DFT results

a free-standing (101) film of 6 cation layers cut from tetragonal (P42/nmc) HfO2, indexed on a 3.6 × 3.6 × 5.2 Å cell, bare, doped with 1 Y for Hf and 1 interstitial H per 45 Å² cell, dopants in the second cation layer
functional: LDA on r²SCAN+rVV10 geometries
remark: not checked against measurements; the doped film is only metastable
solution energy (taking up bixbyite Y2O3 and H2O and giving off monoclinic HfO2): -0.561 eV per Y
vacuum-level offset of the doped film minus that of the undoped film (dopant-side face relative to the opposite face): 0.48 eV